Simulation summary

At the DLPNO-CCSD(T)/CBS//B3LYP-D4 plus ωB97M-V/SMD solvation level, the aqueous cleavage of the Ga-As bond of Ga(OH)2(H2O)-AsH2 (a cluster model of GaAs) by HBr (3 further explicit waters, etchant at 1 mol/L, its parts already together, a path on which the metal first binds the new group) (remark: this method missed its lab check; the change with temperature is unreliable; the metal has fewer neighbors than in many solids, so may react far more easily than its film; the metal may hold too few waters; ωB97M-V's barriers on metals are below measured ones) shows a log10 of the Eyring rate per bond in s⁻¹ (80 °C, 1 mol/L of preassociated etchant) of 0.1.